Calculated properties

H interstitial defect in amorphous InGaZnO4, sample mean; DFT-HSE06 (remark: a learned potential made the glass; not checked against measurements; the RPA puts such levels lower in energy); E_CBM − ε(+1/-1) for the lowest-energy site at each q (hydride only at q = -1) -0.85 eV